First-principles data

[HSE03] Ti₂AlC MAX phase, +1.5% equibiaxial strain in (10-10): density of states N(E) averaged over approximately E_F ± 0.2 eV = 0.262 states/eV per atom, total energy per atom referenced to zero strain = 6.832 meV/atom, average in-plane normal stress (+ tensile, − compressive) = 5.053 GPa
[SCAN] WAlO4 (Cmmm), +0.75% biaxial strain in the (001) plane: density of states N(E) averaged over approximately E_F ± 0.2 eV = 0.150 states/eV per atom
[r2SCAN+D3(BJ)] Zr₃S₃Se₂Te (Cm), -1.5% equibiaxial strain in (001): density of states N(E) averaged over approximately E_F ± 0.2 eV = 0.086 states/eV per atom, total energy per atom referenced to zero strain = 5.308 meV/atom, average in-plane normal stress (+ tensile, − compressive) = -2.102 GPa
[MS2] Pt₃Al₄ (R-3m), same cell size and shape as Rh₃Al₄: density of states N(E) averaged over approximately E_F ± 0.2 eV = 0.337 states/eV per atom
[DFT (r2SCAN)] Y₃C₂ (R-3m): density of states N(E) averaged over approximately E_F ± 0.2 eV = 0.265 states/eV per atom
[HSEsol] HfSnPtTe₆ (P3m1): density of states N(E) averaged over approximately E_F ± 0.2 eV = 0.199 states/eV per atom
[DFT (r2SCAN)] Mn₄Co₂GaSi (P-4m2), +1.2% equibiaxial strain in (001) (remark: doubtful: the run may have ended in a false, metastable or unconverged electronic or spin state): density of states N(E) averaged over approximately E_F ± 0.2 eV = 0.924 states/eV per atom, spin polarization around the Fermi energy = -46.26 %, max. atomic spin moment m_s = 3.032 Bohr magnetons
[MS1] WP (I41md): density of states N(E) averaged over approximately E_F ± 0.2 eV = 0.516 states/eV per atom, average electron speed at the Fermi level = 4.972 10⁵ m/s, structural energy difference relative to the Pnma form = 39.93 meV/atom
[DFT (r2SCAN)] cubic CaVO₃ (Pm-3m): density of states N(E) averaged over approximately E_F ± 0.2 eV = 0.299 states/eV per atom, spin polarization around the Fermi energy = 77.95 %, max. atomic spin moment m_s = 0.841 Bohr magnetons
[optB88-vdW] CaIr2Ga2 (P4/mbm): density of states N(E) averaged over approximately E_F ± 0.2 eV = 0.286 states/eV per atom
[HISS] ScRu₂BP (Cmcm): density of states N(E) averaged over approximately E_F ± 0.2 eV = 0.308 states/eV per atom
[DFT (PBEsol)] Pt₃Cu₅ (I-4m2): density of states N(E) averaged over approximately E_F ± 0.2 eV = 0.545 states/eV per atom